An O atom (bonded to 3 In and 1 Zn at 1.97 to 2.21 Å) in amorphous InGaZnO4 (melt-quench model no. 3, without defects) was studied in LAK on r2SCAN geometries (remark: such values missed their lab check; a learned potential made the glass), where its ¹⁷O QCC (C_Q) equals 2.86 MHz.